First-principles data

formula	space group	case	functional	remark	result
orthorhombic Cu2GeSe3	Imm2	B substituting for Ge, 1 in 5	HISS	-	density of states within about 0.4 eV of the Fermi level 0.152 states/eV per atom
tetragonal Bi₈Cu₃La₄	No. 115	Vac_Cu⁰ (site 2 of 3), 30-atom simulation cell	PBEsol	-	density of states within about 0.4 eV of the Fermi level 0.452 states/eV per atom
hexagonal indium metal (In)	No. 176	Pb_In (8-fold site), on 1 of 24 sublattice sites	HSE06	doubtful: the cells may differ in a second way, such as a distortion that only some of them made, so their differences needn't come from the stated change	density of states within about 0.4 eV of the Fermi level 0.400 states/eV per atom
cubic AgZr₂S₄	No. 227	N_S, on 1 of 32 sublattice sites	r2SCAN-L	-	density of states within about 0.4 eV of the Fermi level 0.394 states/eV per atom
TaMoFe4	F-43m	neutral Fe-on-Ta antisite, 24-atom cell	TASK	-	density of states within about 0.4 eV of the Fermi level 0.721 states/eV per atom; spin polarisation near the Fermi level 12.15 %; net spin moment of the cell 43.23 μB; largest spin moment on one atom 3.095 μB
tetragonal Pd₁₂TiLa₃	No. 123	Sr_La (site 1 of 2), on 1 of 6 sublattice sites	WC	-	density of states within about 0.4 eV of the Fermi level 0.366 states/eV per atom
orthorhombic PdY₄S₂	No. 63	Vac_Pd⁰, 28-atom simulation cell	r2SCAN	-	density of states within about 0.4 eV of the Fermi level 0.682 states/eV per atom
Ruddlesden-Popper Cu₂K₃F₇	-	Vac_K⁰ (12-fold site), 24-atom simulation cell	LDA	-	density of states within about 0.4 eV of the Fermi level 0.313 states/eV per atom; net spin moment of the cell 0.002 μB; largest spin moment on one atom 0.000 μB
Sr2CaIr	Pnma	neutral Ir vacancy, 32-atom cell	LDA	-	density of states within about 0.4 eV of the Fermi level 0.588 states/eV per atom
La6Sb2AsTe3	P-1	Y substituting for La (next to 2 As, 1 Sb and 3 Te), 1 in 18	PBEsol	-	density of states within about 0.4 eV of the Fermi level 0.443 states/eV per atom
hexagonal NbTa₂N₃	No. 194	Vac_Nb⁰, 48-atom simulation cell	PBEsol	-	density of states within about 0.4 eV of the Fermi level 0.302 states/eV per atom
Sc4Sn3	I-43d	-	SCAN	doubtful: the average over energy may be far from the value at the Fermi level itself, and can even change the other way	density of states within about 0.4 eV of the Fermi level 0.620 states/eV per atom
GeSi4C2	Cm	neutral Si vacancy (site 7 of 8), 42-atom cell	LDA	-	density of states within about 0.4 eV of the Fermi level 0.166 states/eV per atom
cubic Sn₇Co₃	No. 229	-	SCAN+rVV10	-	density of states within about 0.4 eV of the Fermi level 0.425 states/eV per atom
monoclinic NiPt₂HfSi₄	No. 6	Vac_Pt⁰ (10-fold site), 32-atom simulation cell	HSE06	-	density of states within about 0.4 eV of the Fermi level 0.282 states/eV per atom
hexagonal InY₃O	No. 194	Vac_O⁰, 30-atom simulation cell	HSE06	-	density of states within about 0.4 eV of the Fermi level 0.782 states/eV per atom
B8 aluminium arsenide	-	Be_Al, on 1 of 18 sublattice sites	r2SCAN	-	density of states within about 0.4 eV of the Fermi level 0.240 states/eV per atom
orthorhombic Cu₃MgCa₂As₄	No. 21	Ag_Cu (4-fold site), on 1 of 9 sublattice sites	r2SCAN	-	density of states within about 0.4 eV of the Fermi level 0.122 states/eV per atom
Mn4Fe2GeSi	P-4m2	neutral Fe-on-Si antisite, 32-atom cell	r2SCAN	-	density of states within about 0.4 eV of the Fermi level 0.709 states/eV per atom; spin polarisation near the Fermi level 2.73 %; net spin moment of the cell 63.11 μB; largest spin moment on one atom 3.225 μB
cubic Laves phase Cr₂Nb	-	-	optB88-vdW	-	density of states within about 0.4 eV of the Fermi level 1.178 states/eV per atom
monoclinic Ag₃Au₂	No. 12	Vac_Ag⁰ (site 2 of 2), 30-atom simulation cell	HSEsol	-	density of states within about 0.4 eV of the Fermi level 0.216 states/eV per atom
orthorhombic Ni₄La₂AsPN₂	No. 38	-	BEEF-vdW	-	density of states within about 0.4 eV of the Fermi level 0.682 states/eV per atom
hexagonal AlTi₃Zr₂	No. 190	Tiᵢ⁰, 36-atom simulation cell	PBEsol	-	density of states within about 0.4 eV of the Fermi level 1.124 states/eV per atom
monoclinic Sn₃Si₅C₃Ge₅	No. 6	-	HSE06	-	density of states within about 0.4 eV of the Fermi level 0.051 states/eV per atom